Calculated properties

Q: What does r²SCAN give for a Ga atom (bonded to 5 O; 3.25 Å from the defect) at interstitial H (charge -1; as a hydroxyl; nearest metals Zn at 2.3 Å, Zn at 2.5 Å, Zn at 2.6 Å, In at 2.7 Å and Ga at 3.3 Å) in InGaZnO₄ in the amorphous state (remark: not checked against measurements; a learned potential made the glass; it may ionize in a larger cell; metals trap two of the electrons, and in HSE06 such forms are almost never as stable as charge +1; without the cell's charged background, about 0.2 eV higher per unit of positive charge; with the core hole its sign may differ)?
A: The initial-state Ga 1s binding-energy shift (relative to its element's mean in the defect-free film) is -0.66 eV and the initial-state Ga 1s binding-energy shift (relative to the same atom without the defect) is 0.02 eV.